{"formula": "Ba5Bi2O2", "sg": "P4/mmm", "case": "As substituting for Bi (12-fold site), 1 in 8", "xc": "r2SCAN+D3(BJ)", "remark": "doubtful: it includes the strain energy of another functional's geometry", "ΔE_sub [eV]": 0.2}
{"formula": "cubic perovskite BaMoO3", "sg": "Pm-3m", "case": "Sn substituting for Mo, 1 in 8", "xc": "PET-MAD-S 1.6 (machine-learned potential)", "ΔE_sub [eV]": 1.8}
{"formula": "β-Li3TaO4", "case": "platinum replacing lithium (site 3 of 3), 1 in 12", "xc": "HSE", "ΔE_sub [eV]": 6.5}
{"formula": "CsMg4As3", "sg": "P4/mmm, tetragonal", "case": "sulfur replacing arsenic (8-fold site), 1 in 12", "xc": "DFT-LDA", "remark": "doubtful: it includes the strain energy of another functional's geometry", "ΔE_sub [eV]": -0.1}
{"formula": "CaCdPH", "sg": "P63mc, hexagonal", "case": "lutetium replacing calcium, 1 in 8", "xc": "r²SCAN", "remark": "doubtful", "ΔE_sub [eV]": 1.0}
{"formula": "W3Mo2S7Se3", "sg": "Cm, monoclinic", "case": "nitrogen replacing sulfur (site 5 of 7), 1 in 14", "xc": "OFR2", "remark": "doubtful: it includes the strain energy of another functional's geometry", "ΔE_sub [eV]": 1.4}
{"formula": "Sc2AlSi2", "sg": "P4/mbm, tetragonal", "case": "cadmium replacing aluminum, 1 in 6", "xc": "HSE", "ΔE_sub [eV]": 0.4}
{"formula": "AgGaSeTe", "sg": "I212121, orthorhombic", "case": "arsenic replacing tellurium, 1 in 8", "xc": "r²SCAN", "ΔE_sub [eV]": 1.1}